Calculations on the reaction H$_2$CS(g) + e⁻ → CH$_2$⁻(g) + S(g) with B2GP-PLYP-D3(BJ)//ωB97X-D3(BJ) (remark: not checked against measurements) yield a thermochemical threshold energy at 0 K of 4.91 eV. With ωB97M-V//ωB97X-D3(BJ), we obtain for the gas-phase dissociative electron attachment e⁻ + tBuCOOH → tBu + HOCO⁻ (parent molecule: pivalic acid) (remark: not checked against measurements) a thermochemical threshold energy at 0 K of 2.34 eV. Calculations on the gas-phase dissociative ionization e⁻ + C5F10O → i-C3F7 + CF3CO⁺ + 2 e⁻ (parent molecule: perfluoro(3-methyl-2-butanone)) with ωB97M-V//ωB97X-D3(BJ) yield a thermochemical threshold energy at 0 K of 11.85 eV. With B2GP-PLYP-D3(BJ)//ωB97X-D3(BJ), we obtain for the gas-phase dissociative ionization e⁻ + Ti(OiPr)4 → Ti(OiPr)3 + OiPr⁺ (rearranged) + 2 e⁻ (remark: not checked against measurements) a thermochemical threshold energy at 0 K of 9.95 eV.